{"formula": "Sc₃IrRhGe", "sg": "I4/mmm", "xc": "GAM", "remark": "doubtful: it relaxed to a cell whose proportions differ from the given one's by over 8%", "volume [Å³ per atom]": 18}
{"formula": "Ba₄Sn₃Ge₉", "sg": "Cm", "case": "+0.8% [001] uniaxial strain", "xc": "HSE06", "volume [Å³ per atom]": 27}
{"formula": "La₁₂PdAuIn₄", "sg": "P-62m", "case": "(0001) biaxial strain, ε∥ = -2.25%, ε⊥ = 0", "xc": "r2SCAN", "mean distance to the nearest neighbour [Å]": 3.192, "shortest distance from In to its first shell of neighbours [Å]": 3.350, "longest distance from In to its first shell of neighbours [Å]": 3.669}
{"formula": "TiPtSi₂", "sg": "Pmmm", "xc": "PBEsol", "lowest optical phonon at the zone centre (negative if imaginary) [cm⁻¹]": 56.93}